According to HISS, Ge on Ga's site with added H near the interface of Si3N4 on the polar faces of GaN (3.2 Å into the GaN from interface 1, the Ga face, (0001), of GaN against Si3N4) (remark: one site in one model; the passivant doesn't stay bonded at the defect; the same calculation in HSE06 missed its lab check) has a trap energy ET − EV for the +2/0 transition, with respect to the GaN valence band of 3.07 eV.